Calculated properties

At the GW (G0W0@PBE) level, SnO$_{2}$ [P3$_{2}$21] shows a theoretical energy band gap of 2.78 eV. Experiment gives SnO2 (tetragonal) a band gap of 3.6 eV (bulk value).